Calculated properties

Calculations on the As_Ga defect near the Al2O3-on-In0.5Ga0.5As(110) interface (distance 9.1 Å into In0.5Ga0.5As from interface 2, (110) lower face of In0.5Ga0.5As meeting Al2O3, site coordinated by 4 As) with HSE06 (remark: one site in one model; this method missed its lab check) yield a defect transition level above the valence band of In0.5Ga0.5As for charge +2 → +1, without lattice relaxation after the transition of 0.38 eV, a relaxation energy after the vertical transition from charge +2 to +1 of 0.20 eV, a defect transition level above the valence band of In0.5Ga0.5As for charge +1 → +2, without lattice relaxation after the transition of 0.00 eV, a relaxation energy after the vertical transition from charge +1 to +2 of 0.19 eV and a ΔQ = (Σ mi ΔR_i²)^½ between charge states +2 and +1 of 2.5 amu^½ Å.
Calculations on an interstitial lithium atom (Li(i)) in gamma-InSe [R3m] (chemical potentials referenced to the elemental phases) with r2SCAN+rVV10 with HSE06 band edges (remark: a lower state may be missing; not checked against measurements) yield a defect formation energy at mid-gap of -1.40 eV and a ground-state defect charge for EF − EV = Eg/2 of 1 e.